DFT results

the loss of one Ir atom from Ir(N2) to give N2 in the gas phase was studied in PBE0-D3(BJ)//ωB97X-D3(BJ) (remark: not checked against measurements), where its bond dissociation energy at 0 K equals 1.04 eV.

a free-standing rutile (P42/mnm) TiO2(101) slab with 3 cation layers (uncovered surfaces) was studied in r²SCAN+rVV10 (remark: not checked against measurements; the k-mesh can miss a band edge), where its ionisation energy (mean of both faces) equals 6.79 eV, its electron affinity (mean of both faces) equals 4.50 eV and its theoretical band gap (counting any surface states) equals 2.29 eV.